Simulation summary

gaseous Cr(C6H6)⁻, sextet, in loosely held pieces, anion of: (benzene)chromium by r²SCAN-D4//ωB97X-D3(BJ) -> electronic energy of the octet relative to the sextet 0.49 eV